Formula & Symmetry & System & Method & Remark & Result \\
\hline
hexagonal Pt-Au compound PtAu & P6₃/mmc & - & revTPSS & - & density of states within about 0.2 eV of the Fermi level 0.577 states/eV per atom; mean Fermi velocity 6.428 10⁵ m/s \\
cubic Pt-Pb compound PtPb₂ & Fm-3m & in the unit cell of PtIn₂ & SCAN & - & density of states within about 0.2 eV of the Fermi level 0.338 states/eV per atom; mean Fermi velocity 9.904 10⁵ m/s \\
trigonal TaPt₂S₂Se₄ & P3m1 & - & r²SCAN+rVV10 & - & density of states within about 0.2 eV of the Fermi level 0.259 states/eV per atom \\
tetragonal Hf-Ti-Zn compound HfTiZn & P4/nmm & - & HISS+SOC & - & density of states within about 0.2 eV of the Fermi level 0.499 states/eV per atom \\
orthorhombic MgHg₂SSe₂ & Immm & - & GGA-PBEsol & - & density of states within about 0.2 eV of the Fermi level 0.308 states/eV per atom \\
cubic Nb-Pt compound NbPt₃ & Pm-3m & - & HSE06 & - & density of states within about 0.2 eV of the Fermi level 1.078 states/eV per atom; mean Fermi velocity 3.127 10⁵ m/s; shear modulus (Hill average) 65.51 GPa; Young's modulus (Hill average) 182.1 GPa; elastic constant C11 368.8 GPa; elastic constant C12 230.2 GPa \\
monoclinic zirconium tungsten sulfide (Zr₂WS₆) & C2/m & - & HSE06 & - & density of states within about 0.2 eV of the Fermi level 0.416 states/eV per atom \\
tetragonal yttrium ruthenium aluminum silicide (YRu₂AlSi) & I4mm & - & AM05 & - & density of states within about 0.2 eV of the Fermi level 0.398 states/eV per atom \\
tetragonal V-Rh-Al compound V₅RhAl₂ & P-4m2 & - & HSE06 & - & density of states within about 0.2 eV of the Fermi level 0.257 states/eV per atom \\
hexagonal strontium cadmium silicide (SrCdSi) & P6₃/mmc & - & r²SCAN & - & density of states within about 0.2 eV of the Fermi level 0.176 states/eV per atom \\
tetragonal Cr-Zn-Al compound CrZnAl₂ & I-4m2 & in the unit cell of WZnAl₂ & HSE06 & - & density of states within about 0.2 eV of the Fermi level 0.299 states/eV per atom; spin polarisation near the Fermi level -28.42 %; largest spin moment on one atom 3.275 μB \\
Mg4IrRhGe2 & P-6m2 & - & GGA-PBEsol & - & density of states within about 0.2 eV of the Fermi level 0.303 states/eV per atom; shear modulus (Hill average) 58.26 GPa; Young's modulus (Hill average) 147.1 GPa; elastic constant C11 219.9 GPa; elastic constant C12 114.4 GPa; elastic constant C13 44.36 GPa \\
hexagonal tricopper arsenide & P6₃22 & - & SG4 & - & density of states within about 0.2 eV of the Fermi level 0.424 states/eV per atom \\
orthorhombic tungsten titanium nitride (WTi₃N₄) & Cmm2 & - & HSE06 & - & density of states within about 0.2 eV of the Fermi level 0.118 states/eV per atom \\
tetragonal Ba-Mg-Sn compound Ba₄MgSn & P4/mmm & - & HISS & - & density of states within about 0.2 eV of the Fermi level 0.587 states/eV per atom \\
trigonal ZrMo₂SiC₄ & P3m1 & - & BLYP & - & density of states within about 0.2 eV of the Fermi level 0.332 states/eV per atom \\
tetragonal Ti-Rh-Al compound TiRhAl₆ & P4/mmm & - & GGA-PBEsol & - & density of states within about 0.2 eV of the Fermi level 0.275 states/eV per atom; shear modulus (Hill average) 75.33 GPa; Young's modulus (Hill average) 188.7 GPa; elastic constant C11 205.8 GPa; elastic constant C12 78.35 GPa; elastic constant C13 95.06 GPa \\
tetragonal Y-Cu-Tl compound YCuTl₅ & P4/mmm & in the unit cell of YCuIn₅ & mBEEF & doubtful & density of states within about 0.2 eV of the Fermi level 0.448 states/eV per atom \\
tetragonal Ti₂Pt₂NiCuAl₂ & P-4m2 & - & optB86b-vdW & - & density of states within about 0.2 eV of the Fermi level 0.657 states/eV per atom \\
NaZr2BiTe2 & R-3m & - & HSE06 & - & density of states within about 0.2 eV of the Fermi level 0.295 states/eV per atom \\
Mg6Ir2Rh & P-3m1 & - & SCAN+rVV10 & - & density of states within about 0.2 eV of the Fermi level 0.328 states/eV per atom \\
Mg2ZrTaN4 & P2/m & - & GGA-PBEsol & - & density of states within about 0.2 eV of the Fermi level 0.202 states/eV per atom; shear modulus (Hill average) 146.7 GPa; Young's modulus (Hill average) 356.3 GPa; Poisson's ratio (Hill average) 0.215; longitudinal speed of sound in a polycrystal 7.451 km/s; transverse speed of sound in a polycrystal 4.492 km/s \\
tetragonal magnesium ruthenium phosphide (Mg₂Ru₂P) & P4/mbm & - & LDA & - & density of states within about 0.2 eV of the Fermi level 0.323 states/eV per atom \\
orthorhombic vanadium platinum boride (V₃PtB₄) & Pmmm & - & WC & - & density of states within about 0.2 eV of the Fermi level 0.797 states/eV per atom \\